Formula  System  Method  Remark  Al 2p3/2 binding energy shift relative to the substrate peak [eV]
AlN(0001) with 3/4 ML of F (1 ML = one per top-layer Al atom)  surface Al atom (bonded to 3 N, and to S of the adsorbate; 1.7 Å below the adsorbate-free surface's top heavy atom) beside intact adsorbed H2S, coverage 1.00 × 10¹⁴ cm⁻²  HSE06 ΔSCF on r2SCAN+rVV10 geometries  its lab check passed, but had no case like this; the slab has an unscreened polarization field; the slab's own field lowers the top's lines by roughly 0.55 eV against the substrate's; a bond of the surface opens  0.16
bare α-Al2O3(0001)  surface Al atom (bonded to 3 O, and to Cl of the adsorbate; 0.5 Å above the adsorbate-free surface's top heavy atom) beside the adsorbed product of the step BCl3 → BCl2* + Cl*, coverage 0.73 per nm²  HSE06 ΔSCF on r2SCAN+rVV10 geometries  its lab check passed, but had no case like this; the product may have lower forms  -0.56